DFT results

Q: What does r2SCAN+rVV10 give for Zr2CrAsSe4 in #156?
A: The energy of formation is -1.2 eV per atom.